- RhPSe (P2₁3): GGA-PBEsol ν (Hill average) 0.250, longitudinal wave speed cL in a polycrystal 6.451 km/s, transverse wave speed cT in a polycrystalline solid 3.724 km/s, Debye temperature derived from elastic moduli 487.6 K
- In5GaAs3Bi3 (P3m1): PET-MAD-S 1.6 (machine-learned potential) (remark: metallic, and in good metals electrons carry most of the heat; the lattice part leaves out scattering by electrons, so may be too high) frequency of the lowest Γ-point optical mode (negative values denote imaginary frequencies) 20.75 cm⁻¹, Tr(κL)/3 at 300 K 3.144 W/m·K, lattice thermal conductivity perpendicular to the c axis at 300 K 3.373 W/m·K, κL,c(300 K) 2.686 W/m·K, average lattice thermal conductivity of the isotopically pure crystal at 300 K 3.147 W/m·K
- L21 Co₂MnSb, 3 GPa: SCAN+rVV10 net magnetic moment μ 1.50 μ_B/atom
- Al5P2AsN2 (I-4m2), at 3 GPa: r2SCAN+D4 atomic volume 15.5 Å^3/atom